## Si(100)-(2×1), with one H on each dimer atom, band of the antisymmetric C-H stretch of CH3 bonded to Si (6 modes per cell) at the reacting site after the step Si-H* + SiMe3(NMe2) → Si-SiMe3* + HNMe2, 1.2 nm² cell
rev-vdW-DF2 results
remark: not checked against measurements; the product may have lower forms
integrated IR absorption intensity per cell, polarised along the surface normal: 14 km/mol

## α-cristobalite SiO2(101) with 4.9 single silanols per nm², band of the bend of CH bonded to two C and Ru (mixed with the C-C stretch of CH bonded to two C and Ru; the 3rd highest in wavenumber of 5 such; 2 modes per cell) at the reacting site after the step O-H* + RuCp2 → O-Ru(C5H5)* + CpH, 1.6 nm² cell
rev-vdW-DF2 results
remark: not checked against measurements; the product may have lower forms
integrated IR absorption intensity per cell, polarised along the surface normal: 1.6 km/mol